DFT results

## FeCoRh2As4 (Cc)
HSE06 results
remark: doubtful: it includes the strain energy of another functional's geometry
energy of mixing from CoRhAs2 and FeRhAs2 in the Pmn21 structure: -8.449 meV/atom